Simulation summary

ZnRb2I4 (10-1) [P21/m, No. 11] by r²SCAN => surface energy 0.08 J/m2
Al2SmNdO6 [R32, No. 155] by r²SCAN => crystal density 7.03 g/cm3, E_hull (compound itself excluded from the hull) 3 meV per atom
Tm5RbTeS7 [Cm, No. 8] by r2SCAN+rVV10 => V/N 26.2 A^3/atom
LaKSe2 [R-3m, No. 166] by r2SCAN+rVV10 => bulk modulus B 37 GPa